We ran r²SCAN on brannerite-type magnesium metavanadate and found that its static dielectric constant is 14.2.

When Th3P4-type titanium(IV) nitride (space group I-43d) (carriers: holes) is calculated with a thermal average over PBEsol's bands (fitted to HSE06's, with spin-orbit coupling), the HSE06 hole conductivity mass m*_cond is 2.219 m_e.

We ran r²SCAN with the coupling to phonons on Ra6IrPt2 (space group C2/m) and found that its r2SCAN Sommerfeld coefficient is 11.49 mJ/(mol K²).

When TeO2 (space group Fdd2) is calculated with HSEsol, the E_f is -0.98 eV/atom. In experiments on TeO2 (P41212), the formation enthalpy is -1.115 eV/atom (298 K).

When a (001)-oriented surface of LiHg2InS4 (lithium mercury indium sulfide) (space group I-42m) is calculated with r²SCAN, the E_surf is 0.23 J m⁻².

When Hg3V2O6 (space group P-1) (carriers: electrons) is calculated with HSE, the minimum eigenvalue of the electron effective mass tensor at the HSE06 level is 0.34 m_e, the largest principal electron effective mass (HSE06) is 1.70 m_e, the assured HSE06 electron DOS effective mass is 0.88 m_e, the electron complexity factor (HSE06) is 1.7, the assured n-type complexity factor calculated with the HSE06 hybrid functional is 1.7 and the minimum same-k energy spacing from the lowest conduction band to the next near the conduction band minimum in HSE06 is 0.07 eV.

We ran HSE on NaGe3N4 (space group Pbca) and found that its computed band gap is 3.61 eV.

When vanadium(V) oxide (space group C2/m) is calculated with r²SCAN+U, the shear modulus μ is 23 GPa and the Young's modulus of elasticity is 60 GPa.